{"formula": "germanium carbide", "sg": "P2/m, #10", "case": "neutral O interstitial defect, 32-atom cell, Ge-rich", "xc": "rVV10", "E_form [eV]": -2.3}
{"formula": "ordered W0.75Mo0.25S0.5Te1.5", "sg": "Pmm2, #25", "case": "neutral S monovacancy, 24-atom cell, from the pure elements", "xc": "r2SCAN+rVV10", "E_form [eV]": 3.9}
{"formula": "ordered In0.5Al0.5P0.375As0.625", "sg": "Cm, #8", "case": "neutral As on the Al site (next to 2 As and 2 P), 32-atom cell, from the pure elements", "xc": "PBEsol", "E_form [eV]": 2.2}
{"formula": "WPtAl", "sg": "I-4m2, #119", "case": "neutral C interstitial defect, 24-atom cell, from the pure elements", "xc": "r2SCAN+rVV10", "remark": "doubtful: it includes the strain energy of another functional's geometry", "E_form [eV]": 1.2}